Calculated properties

r²SCAN run on tau-Ni₂₀Ti₃B₆, interstitial carbon atom finished: change of the cell's net moment with one C atom added = 0.00 μB